Computed values

We ran rVV10 on MoCl<sub>6</sub> [P-31m, trigonal] (at 1.5 GPa) (remark: without LO-TO splitting) and found that its top zone-centre optical mode is 374 cm^-1.
When Mg<sub>3</sub>Cu<sub>2</sub>In [P4/mmm, tetragonal] (-1.5% biaxial strain in the (001) plane) is calculated with PET-MAD-S 1.6 (machine-learned potential), the lowest optical phonon frequency at Γ (imaginary shown as negative) is 65.86 cm^-1.